Computed values

orthorhombic ErMoB4 (Pbam, no. 55); r2SCAN meta-GGA; hole effective mass along the c axis 0.21 mₑ; hole effective mass along a 0.78 mₑ; m_h* along b 2.6 mₑ
UTe2I2 (C2/m); r2SCAN+rVV10; hole effective mass at 14° from the a* axis 5.2 mₑ; effective mass of holes at 14° to the c-axis 7.2 mₑ; m_h* along b 24 mₑ
triclinic lithium samarium tungstate (P-1, no. 2); r2SCAN meta-GGA; hole eff. mass (4° from [1−10]) 3.2 mₑ; hole eff. mass (8° from [110]) 5.2 mₑ; m* of holes at 9° from the normal to (001) 9.6 mₑ
Sr2ScGaTe5 (Cmc21); r2SCAN+rVV10; m_h* along b 0.84 mₑ; hole effective mass along a 0.90 mₑ; hole effective mass along the c axis 1.2 mₑ